Calculated properties

| compound | space group | theory | plasma frequency ωp [eV] | root-mean-square Fermi velocity [×10⁵ m/s] | ρ·λ [×10⁻¹⁶ Ω m²] | smallest intraband plasma frequency [eV] | maximum Drude plasma frequency [eV] | resistivity scaling figure of merit ρλ for the best axis [×10⁻¹⁶ Ω m²] |
|---|---|---|---|---|---|---|---|---|
| Cu3SeS2 | Cmcm, no. 63 | r²SCAN | 3.40 | 5.34 | 23.0 | 1.25 | 4.08 | 15.9 |